Calculated properties

monoclinic ZrO2 in P21/c, Pd on Zr's site, net spin 0 μB at charge -2 and 1 μB at charge -3
functional: HSE06
remark: such values missed their lab check
relaxation energy in charge state -2, from the equilibrium geometry of charge state -3: 1.32 eV
Huang–Rhys factor in charge state -2, starting from the geometry of charge state -3: 24
effective phonon frequency ħΩ for charge state -2 in the -2/-3 configuration coordinate diagram: 51 meV
relaxation energy in charge state -3, from the equilibrium geometry of charge state -2: 1.25 eV
Huang–Rhys factor in charge state -3, starting from the geometry of charge state -2: 25
effective phonon frequency ħΩ for charge state -3 in the -2/-3 configuration coordinate diagram: 45 meV

amorphous Ga-Zn-O with Ga:Zn = 1:1, O atom (bonded to 1 Ga and 3 Zn; to 2 Ga and 1 Zn without the defect; 3.22 Å from the defect) at interstitial H (charge -1; as a hydroxyl; nearest metals Zn at 2.4 Å, Ga at 2.5 Å, Ga at 2.6 Å, Zn at 2.7 Å and Ga at 3.0 Å)
functional: r2SCAN
remark: such values missed their lab check; a learned potential made the glass; metals trap two of the electrons; includes a lasting rearrangement of the glass
oxygen-17 quadrupolar coupling C_Q: 3.39 MHz
electric-field-gradient (EFG) asymmetry η: 0.82

polar o-Hf0.5Zr0.5O2 with 3.12% of the cations replaced by Ba and 1.56% of the O sites left vacant as compensation, in-plane cell vectors of the polar phase's (001) plane scaled by -3% biaxial strain, own orientation of lowest energy, one special quasi-random Zr16Hf15BaO63 cell
functional: r2SCAN+rVV10
average volume per cation: 33.30 Å3
average biaxial film stress σf (compressive negative): -4.6 GPa

RuSi in Pm-3m, diffusion of interstitial Ti
functional: r2SCAN
Bader charge on Ti at the saddle point: 1.14 e
magnetic moment of Ti at the transition state: 0 μ_B
relaxation volume ΔV_rel at the transition state: 29.6 Å3
d_min(Ti-Ru) at the TS: 2.16 Å
d_min(Ti-Si) at the TS: 2.25 Å

alpha-Al2O3 in R-3c, point defect Fe_i, spin-polarized, total moment 3 μB at charge state +1 and 2 μB at charge state 0
functional: DD-r2SCAN
remark: such values missed their lab check
vertical emission energy for radiative electron capture at charge state +1: 0.60 eV
E_opt (vertical), electron photoionization to the conduction band from charge 0: 3.21 eV
vertical luminescence energy for valence-band hole capture, initial defect charge 0: 6.94 eV
vertical optical ionization energy, hole to the valence band, initial charge state +1: 9.55 eV

reconstructed m-HfO2(001) (initially bare) with 0.9 O→S substitutions per nm², recoil ejection of S from the surface, PKA: outermost S with 3 S–Hf bonds to the surface, E_PKA = 8.566 eV, direction: outward normal, cell: 1.06 nm², temperature: 0 K, one trajectory
functional: r2SCAN molecular dynamics
ΔE_pot at 93.75 fs: 7.56 eV

single-silanol-terminated (101) surface of α-cristobalite SiO2 with a hydroxyl density of 4.9 nm⁻², etch step (*CH2)2(*O)SiF + CH3F(g) → (*CH2)2SiF2 + *OCH3 (CH3F breaking the Si-O back bond; CH2 in place of two of the site's O neighbours), computational cell spanning 1.63 nm² in the surface plane
functional: r2SCAN+rVV10
remark: not checked against measurements
product energy relative to the separated reactants: 0.47 eV

reaction MoH2(cyclo[CCHCHCHCH])(Cp)* → MoH2(Cp)* + cyclo[CCHCHCHCH]* on Si-terminated hexagonal MoSi2(10-11)
functional: harmonic transition-state theory on rev-vdW-DF2
remark: this method missed its lab check on barriers
decadic logarithm of the forward rate coefficient in s⁻¹ at 200 °C: 9.9
decadic logarithm of the forward rate coefficient in s⁻¹ at 300 °C: 10.4
decadic logarithm of the forward rate coefficient in s⁻¹ at 400 °C: 10.8
lg(k_rev/s⁻¹) at 300 °C, site-normalised, unit coverages: 4.0

an O vacancy near the interface of amorphous La2O3 on amorphous SiO2, 1.2 Å into the amorphous SiO2 from interface 1, total charge +1, reaction: Si-H-Si → Si-Si + H on a nearby anion
functional: r2SCAN
remark: one path at one site in one model; an end point may not be fully relaxed; not checked against measurements
forward reaction barrier: 1.99 eV

vacant O site near the junction of GeO2 with the (111) surface of Ge, interface 1, depth 0.6 Å into a-GeO2, 2 germanium neighbors
functional: TASK
remark: one site in one model; one charge is only metastable; not converged with the cell's size; the same calculation in HSE06 missed its lab check
(+2/+1) charge transition level above the Ge VBM: -0.64 eV
(+2/0) charge transition level above the Ge VBM: -1.11 eV

amorphous In-Ga-O with In:Ga = 1:2, O atom (bonded to 1 In and 2 Ga; 2.83 Å from the defect) at an O vacancy holding two H (charge 0; as two H on metals; the missing O was bonded to 2 Ga; nearest metals Ga at 1.7 Å, Ga at 1.9 Å, Ga at 2.6 Å, In at 3.4 Å and In at 3.5 Å)
functional: LAK on r2SCAN geometries
remark: such values missed their lab check; a learned potential made the glass; includes a lasting rearrangement of the glass
oxygen-17 quadrupolar coupling C_Q: 4.64 MHz

water-induced Si–Ge bond scission in aqueous Si(GeH3)(OH)2-GeH3 (a molecular model of SiGe), 1 further explicit water, in pure water, direct path with no adduct
functional: PBE0-D3(BJ)/SMD//B3LYP-D4
remark: this method missed its lab check; the change with temperature is unreliable; ωB97M-V's barriers for Ge and SiGe are far above those from measured etch rates
per-bond log10 TST rate (rate in s⁻¹) in water alone at T = 80 °C: -1.5
per-bond log10 TST rate (rate in s⁻¹) in water alone at T = 160 °C: -0.1

SiHCl3 adsorbed on Si-terminated CoSi2(111) precovered with 2.7 Me-amd per nm², 1.49 nm² cell, Me-amd: N,N'-dimethylacetamidinate
functional: optB88-vdW//rev-vdW-DF2
remark: the same calculation in rev-vdW-DF2 missed its lab check on clean surfaces; the layer has a lower arrangement that the search missed; the clean surface's cell may differ in width
change in adsorption energy relative to the clean surface (positive = weaker binding): -0.09 eV

amorphous InGaZnO_x (In/Ga/Zn molar ratio 3/2/1), O atom (bonded to 2 In and 2 Ga; 2.54 Å from the defect) at an O vacancy (charge 0; the missing O was bonded to 3 In and 1 Ga; nearest metals In at 1.9 Å, In at 2.1 Å, In at 2.4 Å, Ga at 2.4 Å and Ga at 3.7 Å)
functional: HSE06 on r2SCAN geometries
remark: such values missed their lab check; a learned potential made the glass; it may ionize in a larger cell
oxygen-17 quadrupolar coupling C_Q: -3.53 MHz

the reaction Al(N(CH3)2)Cl2* → Al(N(CH3)2)Cl* + Cl* on Al/Ru-terminated RuAl(110)
functional: rev-vdW-DF2
remark: this method puts whole depositions too far uphill
ΔE_rxn (species adsorbed separately): 0.12 eV

hexafluoroacetylacetone (enol) adsorbed on Si(111), with one CH3 on each top Si atom, adsorbed without dissociation, 0.87/nm²
functional: HSE06-D3//r2SCAN+rVV10
remark: not checked against measurements
Ead (negative values indicate attraction to the surface): -0.38 eV

gas-phase ligand-exchange reaction SiH(OCH3)3 + SiH4 → SiH2(OCH3)2 + SiH3OCH3
functional: transition-state theory with Eckart tunneling on CCSD(T)//ωB97X-D3(BJ)
remark: not checked against measurements; part of the path wasn't followed, so the barrier may be higher
decadic logarithm of the reaction rate constant in cm³ per molecule per second at 100 °C in the high-pressure limit: -30.2
decadic logarithm of the reaction rate constant in cm³ per molecule per second at 200 °C in the high-pressure limit: -26.8
decadic logarithm of the reaction rate constant in cm³ per molecule per second at 300 °C in the high-pressure limit: -24.5
decadic logarithm of the reaction rate constant in cm³ per molecule per second at 400 °C in the high-pressure limit: -22.9

β-Si3N4(0001) terminated with 6.0 NH2/nm² and 6.0 NH/nm², etch step (*N)2SiF2 + HF(g) + H2O(g) → (*N)SiF3 + *NH + H2O(g) (HF breaking the Si-N back bond, with H2O as the proton's relay; once the site has reacted with 1 HF; the site also has a dative bond to *NH2), simulation cell with a 1.50 nm² cross-section parallel to the surface
functional: transition-state theory on ωB97M-V//r2SCAN+rVV10
remark: r2SCAN+rVV10 missed its lab check on barriers; a higher saddle may lie on the way; a lower path may exist
base-10 logarithm of the forward rate constant in s⁻¹ at 25 °C, with the adsorbed state as the initial state: -7.8
base-10 logarithm of the forward rate constant in s⁻¹ at 250 °C, with the adsorbed state as the initial state: 1.1
base-10 logarithm of the forward rate constant in s⁻¹ at 600 °C, with the adsorbed state as the initial state: 5.8

GaAs, (Se_As + O_As) complex, charge +1, spin 1/2, about Cs symmetry, nucleus: Ga with 4 As at 2.44 to 2.46 Å, 4.09 Å from the atom with the most spin, mean of 2 alike
functional: PBEsol on HSE06 geometries
remark: this charge is never the stable one; the isotropic part lacks core polarization
⁶⁹Ga isotropic hyperfine coupling: 88.9 MHz
b(⁶⁹Ga) (axial hf term, A∥ = a + 2b): 5.72 MHz

amorphous Hf2Si2O5N2, one He atom, at one cell's bottleneck, in a ring of 1 Hf, 5 Si, 4 N and 2 O atoms, centred 1.98 Å from the nearest atom of the undisturbed glass, closest contact He to O 2.17 Å, at the transition state
functional: r2SCAN+rVV10
remark: a learned potential made the glass
Bader effective charge of helium: -0.03 e
maximum atomic displacement of the glass: 0.19 Å
E_strain (glass): 0.09 eV

Al3Sc in Pm-3m, Ar randomly substituted for Sc, Sc-site fraction 23%, overall site fraction 5.8/100, no phonons, direction-averaged
functional: r2SCAN + Kubo-Greenwood on PBEsol geometries
remark: over 15% unsure, as the sampled cells differ; many defects may have changed form on relaxing
residual electrical resistivity: 72.9 μΩ·cm
concentration-normalised residual resistivity of the defects: 13 μΩ cm per % of sites

carbon-doped HfO2, monoclinic P21/c polymorph, 3.12% anion-site substitution, 3.12% of O sites vacant as compensation, Hf32C2O60 periodic cell, no epitaxial constraint, relaxed lattice
functional: PBEsol
remark: not checked against measurements
mean optical dielectric constant: 5.17

bare WC(0001), ending in W, ordered monolayer of the thiol C12H26S (R-SH → RS* + ½ H2, R = dodecyl)
functional: r2SCAN+rVV10 on rev-vdW-DF2 geometries
remark: this kind of calculation missed its lab check
grafting density giving the lowest per-molecule energy (of 3.9, 4.55 and 5.47): 3.90 molecules/nm²

bare Cu(100), N atom (bonded to N, and to 2 Cu of the surface) of intact adsorbed N2O, coverage 0.99 per nm²
functional: r2SCAN ΔSCF on r2SCAN+rVV10 geometries
remark: not checked against measurements; at best metastable, as a reacted form is lower
N 1s XPS BE shift (ref. N bonded to N in N2O gas, adsorbate-free surface WF added): -6.65 eV
N 1s BE shift due to initial-state effects (reference: N attached to one N in an isolated N2O molecule, after addition of the work function of the surface without adsorbate): -1.31 eV
final-state part of ΔBE(N 1s) vs. N bonded to N in N2O(g) (work function Φ of the adsorbate-free surface added): -5.34 eV

AlN, point defect Ag_Al, spin-polarized, total moment 3 μB at charge state +1 and 2 μB at charge state 0
functional: DD-r2SCAN
remark: such values missed their lab check
full width at half maximum of the emission band at 0 K for electron capture at charge +1: 0.46 eV
0 K emission peak width (FWHM) for capture of a VBM hole by the 0 charge state: 0.45 eV

beta-Ga2O3 in C2/m, (Mg_Ga + Mg_Ga) complex, charge 0, spin 1, on the Ga site with 4 O at a mean 1.84 Å and the Ga site with 6 O at a mean 2.00 Å, about C1 symmetry, nucleus: O with 1 Ga at 1.88 Å and 2 Mg at 1.97 to 2.08 Å, with the most spin
functional: r2SCAN on HSE06 geometries
¹⁷O quadrupolar coupling constant CQ: -10.7 MHz
atomic spin population (Voronoi partitioning): 0.704 electrons

interstitial O near the interface of SiO2 on 4H-SiC(11-20), 0.6 Å into the amorphous SiO2 from interface 1, bonded to 2 Si at charge +2, bonded to 2 Si at charge -2
functional: HSE06
remark: one site in one model; its rebonding leaves an atom further out short of a bond; its depth differs with its charge; this method missed its lab check
isotropic part of the C-13 hyperfine tensor on the atom with the most spin, charge state -1: 96.3 MHz

amorphous InGaZnO_x (In/Ga/Zn molar ratio 1/2/1), O atom (of those within 4 Å) whose 1s level changes most at an O vacancy (charge +2)
functional: LAK on r2SCAN geometries
remark: such values missed their lab check; a learned potential made the glass; some sites aren't minima in HSE06; some sites include a lasting rearrangement of the glass
mean magnitude of the nuclear quadrupole coupling constant C_Q of ¹⁷O over the 3 sites bonded to 3 Ga: 5.41 MHz
mean absolute ¹⁷O NQCC (C_Q) for the 3 sites with a first coordination shell of 2 In and 1 Ga: 4.77 MHz
mean absolute ¹⁷O NQCC (C_Q) for the 3 sites with a first coordination shell of 1 In and 2 Ga: 4.82 MHz
size of the quadrupole coupling C_Q of ¹⁷O, mean over the 4 sites where it's bonded to 1 In, 2 Ga and 1 Zn: 3.31 MHz

tetragonal SrTiO3 in I4/mcm, point defect Hg_Ti, total spin moment of 0 μB in the 0 charge state and 1 μB in the -1 charge state, with a metastable structure in the 0 charge state
functional: HSE06
remark: one charge is never the lowest (negative U); depends on the cell's size; may include a distortion of the host itself; such values missed their lab check
relaxation energy in charge state 0, from the equilibrium geometry of charge state -1: 1.04 eV
Huang–Rhys factor in charge state 0, starting from the geometry of charge state -1: 24
effective phonon frequency ħΩ for charge state 0 in the 0/-1 configuration coordinate diagram: 36 meV
relaxation energy in charge state -1, from the equilibrium geometry of charge state 0: 1.25 eV
Huang–Rhys factor in charge state -1, starting from the geometry of charge state 0: 28
effective phonon frequency ħΩ for charge state -1 in the 0/-1 configuration coordinate diagram: 38 meV

amorphous InGaZnO_x (In/Ga/Zn molar ratio 3/1/1), O atom (bonded to 2 In and 1 Ga; 3.35 Å from the defect) at interstitial H (charge +1; as a hydroxyl; nearest metals In at 2.6 Å, Ga at 2.7 Å, In at 2.7 Å, In at 2.8 Å and In at 2.8 Å)
functional: HSE06 on r2SCAN geometries
remark: such values missed their lab check; a learned potential made the glass
oxygen-17 quadrupolar coupling C_Q: 6.08 MHz

ZrB2 in P6/mmm, vanadium on the Zr site
functional: r2SCAN
q_Bader(V): 1.25 e
V magnetic moment: 0.89 μ_B
defect relaxation volume: -6.0 Å3
shortest V-B interatomic distance: 2.51 Å
shortest V-Zr interatomic distance: 3.15 Å

a Si dangling bond (backed by two N and one O) with Sb in place of the Si near the interface of Si2N2O on Si(001), 3.4 Å into the amorphous Si2N2O from interface 2
functional: r2SCAN
remark: one site in one model; shallow levels aren't counted
most stable charge state over the full Si bandgap: 0.00 e